Computed values

DFT-r2SCAN predicts that Sm3Os2O10 (P-1) has an avg. Bader vol. (Sm) of 15.0 Å3, an avg. Bader vol. (Os) of 9.8 Å3 and an avg. Bader vol. (O) of 12.1 Å3.
r2SCAN+rVV10 gives C16H20FeLiN (P-1) a H 1s orbital occupancy per atom of 0.7 and a H 1s-band center vs. VBM (occupied states) of -6.45 eV.
DFT-r2SCAN predicts that Y3Cu3Zn (C2/m) has a NN Cu–Zn separation of 2.44 angstrom, a distance between nearest copper atoms of 2.49 angstrom, a NN Y–Zn separation of 2.93 angstrom and a NN Y–Cu separation of 2.95 angstrom.
r2SCAN+rVV10 predicts that CsRuHBr6 (P-1) has a V/N of 29.8 A^3/atom.
DFT-r2SCAN predicts that YIrIn4Ga (P4/mmm) has a lightness in the CIE L*a*b* color space of 81, an a* of 0.00, a CIELAB b* of 2 and a chroma C* of 2.
DFT-r2SCAN gives Ag4Zn2Al (Cmmm) a hyperbolic bandwidth of 0.00 eV and a mean imaginary part of the interband dielectric function from 800 to 2500 nm of 37.
DFT-r2SCAN predicts that La5Sn3N (P6_3/mcm) has a NN La–N separation of 2.66 angstrom and a NN La–Sn separation of 3.31 angstrom.
DFT-r2SCAN gives ordered Cs0.5Na0.5H (P4/nmm) a cesium electric field gradient (V_zz) of 3.55 ×10²¹ V/m², an EFG asymmetry (Cs) of 0.00, a Cs quadrupolar coupling constant C_Q (absolute value) of 0.295 MHz, a frequency of the uppermost Cs NQR line of 0.063 MHz, a sodium electric field gradient (V_zz) of 0.31 ×10²¹ V/m² and an EFG asymmetry (Na) of 0.00.
r2SCAN+rVV10 predicts that KTl4Cl5 (Immm) has a calculated minimum direct band gap with spin-orbit coupling of 2.67 eV.
DFT-r2SCAN predicts that Sr3InRhO6 (R-3c) has a mean Bader charge on strontium atoms of 1.59 e, a mean Bader charge on indium atoms of 1.79 e, a mean Bader charge on rhodium atoms of 1.21 e and a mean Bader charge on oxygen atoms of -1.30 e.
r2SCAN+rVV10 gives La2NF2 (P-3m1) an interband contribution to ε_2 at 3 eV of 1.5 and an interband contribution to ε_2 at 5 eV of 3.8.
DFT-r2SCAN gives Zr2Si (I4/mmm) a mean Bader charge on zirconium atoms of 0.99 e and a mean Bader charge on silicon atoms of -1.97 e.